Computed values

| crystal | space group | case | theory | remark | energy of formation [eV per atom] |
|---|---|---|---|---|---|
| HfNb2Se6 | C2/m | - | rVV10 | - | -0.92 |
| AlGaIn₂N₅Sc | Cm | - | PBEsol | - | -0.70 |
| ZrWSi | Pnma | - | PET-MAD-S 1.6 (machine-learned potential) | - | -0.70 |
| MnSn₄Te₅ | I4 | - | PBEsol | not the ground state | -0.20 |
| Co₃Fe₅ | Im-3m | - | HSE06 | doubtful: it includes the strain energy of another functional's geometry | -0.30 |
| Fe₅NbV₄ | P4/mmm | - | r²SCAN | doubtful | -0.03 |
| NbV₂W₉ | Immm | - | optB88-vdW | doubtful: it includes the strain energy of another functional's geometry | -0.08 |
| GeInTe | R-3m | - | PBEsol+D3(BJ) | - | -0.13 |
| Ag₄AlB₂GaS₈ | C2 | - | TM | doubtful: it includes the strain energy of another functional's geometry | -0.43 |
| Zn2CdHgTeSe3 | Cm | - | PBEsol+D3 | doubtful: it includes the strain energy of another functional's geometry | -0.37 |
| CdHg₄S₆Zn | Cm | - | HSE06 | - | -0.45 |
| BaCa₃Se₄ | Imma | - | PBEsol+D3(BJ) | doubtful: it includes the strain energy of another functional's geometry | -2.00 |
| Bi₂Pb₂S₅ | P-3m1 | isolated sheet, layer number N = 1 | LDA | doubtful: it includes the strain energy of another functional's geometry | -0.49 |
| Ag₆Au₃In₂ | C2/m | - | PET-OMAD-S (machine-learned potential) | - | -0.09 |
| GaMg₃ | Pm-3m | - | PBEsol | - | -0.08 |
| PtS₃Se₃Sn₂ | P3m1 | - | r²SCAN+D3(BJ) | - | -0.48 |
| Ba₂Li₃N₄Nb | C2/c | - | r²SCAN | - | -1.04 |
| Te2SeO7 | Pmn21 | sheet, 1 layer | rVV10 | - | -0.81 |
| AgBrCl₂ILiTl₂ | Pmm2 | - | PBEsol | - | -0.94 |
| Hf₂N₆NbSc₃ | C2/m | - | BEEF-vdW | doubtful: it includes the strain energy of another functional's geometry | -1.73 |
| IrLa₃Ni₂Zn₃ | P-62m | - | SevenNet-0 (machine-learned potential) | - | -0.48 |
| Zr3Mn2Zn | P4/mmm | - | SevenNet-l3i5 (machine-learned potential) | - | -0.15 |
| TaNbVN3 | P3m1 | - | PBEsol | - | -1.33 |
| Cd₂Li₄S₅SeSi₂Te₂ | P1 | - | PBEsol | - | -0.82 |
| AlBa₃Ga₂Ir₃Sr₃ | Cm | - | PBEsol | - | -0.39 |
| Ba6Mg6As5PH6 | P31m | - | mBEEF | - | -0.94 |
| CdLi₂Se₂SiTe₂ | C2 | - | PET-OMAD-S (machine-learned potential) | - | -0.64 |
| AlGaNSb | Cc | - | r²SCAN | - | -0.34 |
| Zn2Cd4S5Se | P1 | - | optB88-vdW | doubtful: it includes the strain energy of another functional's geometry | -0.77 |
| Nb₁₂TaVZr₂ | Imm2 | - | MACE-MPA-0 (machine-learned potential) | - | 0.05 |
| Hf₃S₂SeTe₃ | P31m | - | rVV10 | - | -1.15 |
| Lu2AuCu | Pmc21 | - | PBEsol | - | -0.55 |